Formula; Symmetry; System; Functional; Work function [eV]; experiment
Ge1 Pd1 Ti1; #62; (1 0 1) slab; r2SCAN meta-GGA; 4.10; -
Sn1 Ta2; #139; (1 0 5) slab; r2SCAN meta-GGA; 4.40; -
Bi2 K1 Sr1; #123; (0 0 1) slab; r2SCAN meta-GGA; 1.38; -
In1 Zn2 Zr2; #127; (3 1 0) slab; r2SCAN meta-GGA; 4.02; -
Co1 Si1 W1; #62; (0 1 2) slab; r2SCAN meta-GGA; 4.60; -
Al3 C1 Zr5; #193; (101̄0) slab; r2SCAN meta-GGA; 4.59; -
Th5Pb4; P63/mcm; (30-34) surface; r2SCAN meta-GGA; 3.54; -
TiRh3; Pm-3m; (221) surface; r2SCAN meta-GGA; 4.40; -
Ni5 Ta1; #12; (3 1 0) slab, spin-restricted; r²SCAN+rVV10; 5.03; -
Ca11 Cu4 In9; #65; (1 2 0) slab; r²SCAN+rVV10; 3.21; -
Hf1 N1 Sc2; #71; (0 1 0) slab; r²SCAN+rVV10; 3.02; -
MnP-type nickel monosilicide; #62; (1 1 1) slab, spin-restricted; r2SCAN meta-GGA; 4.74; NiSi (Pnma): work function 4.7 eV
TiSb2; I4/mcm; (211) surface; r2SCAN meta-GGA; 4.42; -
Ca3 Ga9 Ni2; #71; (0 0 1) slab, spin-restricted; r²SCAN+rVV10; 3.41; -
ScCo2GeC; Cmcm; (110) surface, no spin; r2SCAN meta-GGA; 3.41; -
Au2 Ca1 Mg4; #136; (3 1 0) slab; r2SCAN meta-GGA; 3.51; -
LiCu; Fd-3m; (111) surface; r2SCAN meta-GGA; 2.56; -
Se4 Ti5; #87; (1 2 0) slab; r2SCAN meta-GGA; 3.62; -
manganese mononitride; #216; (1 1 0) slab; r2SCAN meta-GGA; 4.51; -
Cu2 Si2 Sr1; #139; (1 0 2) slab; r2SCAN meta-GGA; 3.16; -
Heusler Ni₂TiAl; -; (1 1 0) slab, spin-restricted; r2SCAN meta-GGA; 4.32; -
Ba3ZnAl4; Pmmn; (010) surface; r2SCAN meta-GGA; 1.63; -
YGeSi; Cmcm; (061) surface; r2SCAN meta-GGA; 4.31; -
TiCuGa2; P4/mmm; (101) surface; r2SCAN meta-GGA; 4.28; -
Ge1 Hf1; #62; (0 0 1) slab; r2SCAN meta-GGA; 4.07; -
Nd2CdSb4; P-4m2; (113) surface; r²SCAN+rVV10; 4.34; -
Sc2PdAg; P4/mmm; (110) surface; r2SCAN meta-GGA; 3.57; -
In2 Ni2 Sc1; #164; (011̄1) slab, spin-restricted; r2SCAN meta-GGA; 4.12; -
Ga2 Hf2 In1; #127; (2 1 1) slab; r2SCAN meta-GGA; 4.38; -
BaIr; R-3m; (0001) surface; r²SCAN+rVV10; 2.59; -
Ga2 Mn2 Sn1; #12; (3 1 0) slab; r2SCAN meta-GGA; 4.43; -
Sc6 Se5 Si1; #12; (1 0 1̄) slab; r2SCAN meta-GGA; 3.12; -